Crystal, Symmetry, Functional, Result
InGa₄Te₇, "Pmn2₁, no. 31", r²SCAN+rVV10, a-axis electron effective mass 1.6 mₑ; electron effective mass along [010] 1.8 mₑ; conduction-band effective mass along c 5.4 mₑ
CaSb4Te7, P-3m1, r²SCAN+rVV10, in-plane (ab) electron effective mass 0.34 mₑ; conduction-band effective mass along c 1.5 mₑ
C11H12ClNO4, P-1, r²SCAN+rVV10, effective electron mass at 10° to the c direction 4.5 mₑ; effective electron mass at 11° to the [110] direction 12 mₑ
Ba2La2MgTi3O12, R-3m, DFT (r2SCAN), in-plane (ab) electron effective mass 1.2 mₑ; conduction-band effective mass along c 1.6 mₑ
Ca₆N₃HI₂, "P-3m1, no. 164", DFT (r2SCAN), in-plane (ab) electron effective mass 1.1 mₑ; conduction-band effective mass along c 2.3 mₑ
CsRb₄CuO₂Se, "P4/mmm, no. 123", r²SCAN+rVV10, in-plane (ab) electron effective mass 1.4 mₑ; conduction-band effective mass along c 0.53 mₑ
La₃Hf₂O₄N₃, "Imm2, no. 44", DFT (r2SCAN), electron effective mass along [010] 0.67 mₑ; a-axis electron effective mass 1.4 mₑ; conduction-band effective mass along c 4.3 mₑ
vanadium(IV) oxyfluoride, "P2₁/c, no. 14", r²SCAN+U, conduction-band effective mass along c 0.87 mₑ; electron effective mass m* parallel to the reciprocal axis a* 8.0 mₑ; electron effective mass along [010] 8.8 mₑ
Bi2Ti2O7, C2/m, DFT (r2SCAN), electron effective mass along [010] 0.69 mₑ; electron effective mass at 17° from the normal to the bc plane 1.5 mₑ; effective electron mass at 17° to the c direction 2.2 mₑ
AgPdCl3, C2/m, r²SCAN+rVV10, effective electron mass at 15° to the [101] direction 0.61 mₑ; electron effective mass along [010] 1.2 mₑ; effective electron mass at 28° to the c direction 27 mₑ
K₃Na₃CrBr₈, "C2/m, no. 12", r²SCAN+U+rVV10, electron effective mass along [010] 2.5 mₑ; conduction-band effective mass along c 5.8 mₑ
Na2LuWO4(PO4), Ibca, DFT (r2SCAN), a-axis electron effective mass 2.1 mₑ; conduction-band effective mass along c 8.2 mₑ; electron effective mass along [010] 9.3 mₑ
Na₄CuPt₃O₈, "C2/m, no. 12", DFT (r2SCAN), effective electron mass at 27° to the [101] direction 22 mₑ; electron effective mass along [010] 46 mₑ
Sr₂ScWO₆, "P-1, no. 2", r²SCAN+U, conduction-band effective mass along c 0.56 mₑ; electron effective mass along [111] 0.58 mₑ
NaYW₂O₈, "I-4, no. 82", DFT (r2SCAN), in-plane (ab) electron effective mass 1.8 mₑ; conduction-band effective mass along c 42 mₑ
Ba₅Ho₈Mn₄O₂₁, "I4/m, no. 87", r²SCAN+U, in-plane (ab) electron effective mass 13 mₑ; conduction-band effective mass along c 1.4 mₑ